Calculated properties

According to PET-OMat-S (machine-learned potential), Fe2Mn7 intermetallic (P-62m, #189) has a G_H of 99.04 GPa, an isotropic Young's modulus in the Voigt–Reuss–Hill (VRH) scheme of 247.8 GPa, a C11 of 304.1 GPa, a C12 of 104.6 GPa, a C13 of 84.84 GPa and a C33 of 335.3 GPa.
At the PET-MAD-S 1.6 (machine-learned potential) level, MgGa2HfN4 (P2/m) shows a G_H of 121.3 GPa, an isotropic Young's modulus in the Voigt–Reuss–Hill (VRH) scheme of 307.5 GPa, a Poisson's ratio (Voigt–Reuss–Hill average) of 0.267, a polycrystalline longitudinal elastic wave velocity v_l of 6.859 km s⁻¹, an aggregate shear-wave velocity V_S of 3.868 km s⁻¹ and a Θ_D (elastic) of 590.9 K.
At the PBEsol level, Ti6Al2O (Fm-3m) (on the lattice of Ti6In2O) shows a G_H of 56.38 GPa, an isotropic Young's modulus in the Voigt–Reuss–Hill (VRH) scheme of 144.5 GPa, a C11 of 146.8 GPa, a C12 of 92.04 GPa, a C44 of 91.02 GPa and a Poisson's ratio (Voigt–Reuss–Hill average) of 0.282.
At the PET-OMAD-S (machine-learned potential) level, MgHg2STe2 (Cm, #8) shows a G_H of 12.40 GPa, an isotropic Young's modulus in the Voigt–Reuss–Hill (VRH) scheme of 33.90 GPa, a Poisson's ratio (Voigt–Reuss–Hill average) of 0.366, a polycrystalline longitudinal elastic wave velocity v_l of 3.022 km s⁻¹, an aggregate shear-wave velocity V_S of 1.387 km s⁻¹ and a Θ_D (elastic) of 148.8 K.